At the r2SCAN ΔSCF on r2SCAN+rVV10 geometries level, a surface Al atom (bonded to 3 O, and to O of the adsorbate; 0.2 Å above the adsorbate-free surface's top heavy atom) beside intact adsorbed N2O on bare α-Al2O3(0001) (coverage 0.73 per nm²) shows an Al 2p3/2 chemical shift referenced to the substrate's own Al 2p3/2 line of 0.26 eV, an initial-state term of ΔE<sub>B</sub>(Al 2p3/2) relative to the substrate line of -0.18 eV and a core-hole screening contribution to the Al 2p3/2 BE shift relative to the substrate signal of 0.44 eV.